{"formula": "amorphous In-Ga-Zn-O (In:Ga:Zn = 1:4:1)", "case": "O atom (bonded to 3 Ga; 2.96 Å from the defect) at an O vacancy (charge 0; the missing O was bonded to 2 Ga and 1 Zn; nearest metals Zn at 1.3 Å, Ga at 1.5 Å, Ga at 2.9 Å, Ga at 3.2 Å and Ga at 3.3 Å)", "xc": "LAK on r2SCAN geometries", "remark": "such values missed their lab check; a learned potential made the glass", "¹⁷O NMR quadrupolar coupling parameter C_Q [MHz]": 5.71}
{"formula": "amorphous ternary oxide containing indium and gallium in a mole ratio of 1 to 2", "case": "O atom (bonded to 1 In and 3 Ga at 1.90 to 2.24 Å), pristine, quenched model 3", "xc": "r2SCAN with semicore states", "remark": "such values missed their lab check; a learned potential made the glass", "¹⁷O NMR quadrupolar coupling parameter C_Q [MHz]": 1.61}
{"formula": "amorphous ternary oxide containing gallium and zinc in a mole ratio of 5 to 1", "case": "O atom (bonded to 2 Ga and 1 Zn; 3.05 Å from the defect) at an O vacancy holding two H (charge +2; as one H on metal and a hydroxyl; the missing O was bonded to 3 Ga; nearest metals Ga at 1.8 Å, Ga at 1.8 Å, Ga at 2.5 Å, Ga at 3.3 Å and Ga at 3.4 Å)", "xc": "HSE06 on r2SCAN geometries", "remark": "such values missed their lab check; a learned potential made the glass", "¹⁷O NMR quadrupolar coupling parameter C_Q [MHz]": 5.53}
{"formula": "amorphous ternary oxide containing indium and zinc in a mole ratio of 5 to 1", "case": "O atom (bonded to 3 In and 1 Zn at 2.05 to 2.28 Å), pristine, quenched model 6", "xc": "LAK on r2SCAN geometries", "remark": "such values missed their lab check; a learned potential made the glass", "¹⁷O NMR quadrupolar coupling parameter C_Q [MHz]": 2.37}
{"formula": "amorphous ternary oxide containing gallium and zinc in a mole ratio of 2 to 1", "case": "O atom (bonded to 1 Ga and 2 Zn at 1.80 to 1.90 Å), pristine, quenched model 4", "xc": "LAK on r2SCAN geometries", "remark": "such values missed their lab check; a learned potential made the glass", "¹⁷O NMR quadrupolar coupling parameter C_Q [MHz]": 4.97}
{"formula": "amorphous ternary oxide containing indium and gallium in a mole ratio of 1 to 1", "case": "O atom (bonded to 2 In and 1 Ga at 1.82 to 2.09 Å), pristine, quenched model 8", "xc": "LAK on r2SCAN geometries", "remark": "such values missed their lab check; a learned potential made the glass", "¹⁷O NMR quadrupolar coupling parameter C_Q [MHz]": 4.57}
{"formula": "amorphous ternary oxide containing indium and gallium in a mole ratio of 1 to 5", "case": "O atom (bonded to 3 Ga; 3.67 Å from the defect) at interstitial H (charge -1; as a hydroxyl; nearest metals Ga at 2.6 Å, In at 2.7 Å, Ga at 2.8 Å, Ga at 2.9 Å and Ga at 3.2 Å)", "xc": "LAK on r2SCAN geometries", "remark": "such values missed their lab check; a learned potential made the glass; metals trap two of the electrons, and in HSE06 such forms are almost never as stable as charge +1; includes a lasting rearrangement of the glass", "¹⁷O NMR quadrupolar coupling parameter C_Q [MHz]": 4.07}
{"formula": "amorphous In-Ga-Zn-O (In:Ga:Zn = 2:3:1)", "case": "O atom (bonded to 1 In, 1 Ga and 2 Zn; 2.82 Å from the defect) at interstitial H (charge +1; as a hydroxyl; nearest metals Ga at 2.6 Å, Ga at 2.6 Å, In at 2.7 Å, Zn at 2.8 Å and Ga at 2.8 Å)", "xc": "LAK on r2SCAN geometries", "remark": "such values missed their lab check; a learned potential made the glass; includes a lasting rearrangement of the glass", "¹⁷O NMR quadrupolar coupling parameter C_Q [MHz]": 2.18}
{"formula": "amorphous In-Ga-Zn-O (In:Ga:Zn = 10:1:1)", "case": "O atom (bonded to 3 In and 1 Zn; 3.85 Å from the defect) at an O vacancy with one H 3.1 Å away (charge -1; as H on metal; the missing O was bonded to 4 In; the metals nearest to the vacant site are In at 1.7 Å, In at 1.9 Å, In at 2.2 Å, In at 3.1 Å and In at 3.7 Å)", "xc": "LAK on r2SCAN geometries", "remark": "such values missed their lab check; a learned potential made the glass; it may ionize in a larger cell; metals trap two of the electrons, and in HSE06 such forms are almost never as stable as charge +1", "¹⁷O NMR quadrupolar coupling parameter C_Q [MHz]": -2.67}
{"formula": "amorphous ternary oxide containing indium and zinc in a mole ratio of 1 to 2", "case": "O atom (bonded to 2 In and 2 Zn at 1.92 to 2.33 Å), pristine, quenched model 5", "xc": "r2SCAN with semicore states", "remark": "such values missed their lab check; a learned potential made the glass", "¹⁷O NMR quadrupolar coupling parameter C_Q [MHz]": -2.69}
{"formula": "amorphous ternary oxide containing indium and gallium in a mole ratio of 2 to 1", "case": "O atom (bonded to 3 In and 1 Ga; to 2 In and 1 Ga without the defect; 2.21 Å from the defect) at interstitial H (charge -1; as H on metal; nearest metals Ga at 1.8 Å, In at 1.9 Å, Ga at 2.5 Å, Ga at 2.9 Å and Ga at 3.1 Å)", "xc": "r2SCAN", "remark": "such values missed their lab check; a learned potential made the glass; usually not the lowest form at this charge", "¹⁷O NMR quadrupolar coupling parameter C_Q [MHz]": -2.28, "quadrupole asymmetry parameter η": 0.68}
{"formula": "Ga2O3 in the amorphous phase", "case": "O atom (neighbours Ga at 1.83 Å (which has 5 O), Ga at 1.92 Å (5 O), Ga at 1.96 Å (5 O); 2.17 Å from the defect) at an O vacancy holding one H (charge +1; as H on metal; the missing O was bonded to 3 Ga; nearest metals Ga at 1.6 Å, Ga at 2.8 Å, Ga at 3.0 Å, Ga at 3.1 Å and Ga at 3.3 Å)", "xc": "LAK on r2SCAN geometries", "remark": "such values missed their lab check; a learned potential made the glass", "¹⁷O NMR quadrupolar coupling parameter C_Q [MHz]": 2.31, "quadrupole asymmetry parameter η": 0.89}
{"formula": "amorphous ternary oxide containing gallium and zinc in a mole ratio of 1 to 1", "case": "O atom (bonded to 2 Ga and 1 Zn; 2.84 Å from the defect) at an O vacancy holding one H (charge +1; as H on metal; the missing O was bonded to 1 Ga and 2 Zn; nearest metals Ga at 1.7 Å, Zn at 2.0 Å, Zn at 2.2 Å, Zn at 2.9 Å and Zn at 3.8 Å)", "xc": "HSE06 on r2SCAN geometries", "remark": "such values missed their lab check; a learned potential made the glass", "¹⁷O NMR quadrupolar coupling parameter C_Q [MHz]": 5.36}
{"formula": "amorphous ternary oxide containing indium and zinc in a mole ratio of 2 to 1", "case": "O atom (of a hydroxyl; neighbours In at 2.21 Å (which has 6 O), In at 2.23 Å (5 O); H at 0.986 Å; 0.99 Å from the defect) at an O vacancy holding two H (charge +2; as one H on metal and a hydroxyl; the missing O was bonded to 4 In; nearest metals In at 1.9 Å, In at 2.0 Å, In at 2.4 Å, In at 2.6 Å and In at 3.3 Å)", "xc": "LAK on r2SCAN geometries", "remark": "such values missed their lab check; a learned potential made the glass; includes a lasting rearrangement of the glass", "¹⁷O NMR quadrupolar coupling parameter C_Q [MHz]": 5.57, "quadrupole asymmetry parameter η": 0.87}
{"formula": "amorphous In-Ga-Zn oxide (In:Ga:Zn = 2:1:3)", "case": "O atom (bonded to 2 In and 1 Zn; 3.06 Å from the defect) at an O vacancy holding one H (charge -1; as H on metal; the missing O was bonded to 1 In and 2 Zn; nearest metals Zn at 1.2 Å, In at 1.8 Å, Zn at 2.0 Å, Zn at 3.2 Å and Zn at 3.3 Å)", "xc": "r2SCAN", "remark": "such values missed their lab check; a learned potential made the glass; it may ionize in a larger cell; metals trap two of the electrons, and in HSE06 such forms are almost never as stable as charge +1", "¹⁷O NMR quadrupolar coupling parameter C_Q [MHz]": 5.18, "quadrupole asymmetry parameter η": 0.05}
{"formula": "amorphous In-Ga-Zn-O (In:Ga:Zn = 2:1:2)", "case": "O atom (bonded to 2 Ga and 2 Zn; 3.41 Å from the defect) at an O vacancy holding one H (charge +1; as H on metal; the missing O was bonded to 1 In and 3 Zn; nearest metals Zn at 1.9 Å, Zn at 2.3 Å, Zn at 2.5 Å, In at 2.8 Å and Zn at 3.8 Å)", "xc": "HSE06 on r2SCAN geometries", "remark": "such values missed their lab check; a learned potential made the glass", "¹⁷O NMR quadrupolar coupling parameter C_Q [MHz]": 3.86}